First-principles data

compound, space group, case, functional, E_form [eV]
monoclinic ZrPd₆Au₂, C2/m, "neutral Pd-site vacancy (next to 4 Au, 5 Pd and 3 Zr), 36-atom cell, from the pure elements", PET-MAD-S 1.6 (machine-learned potential), 1.52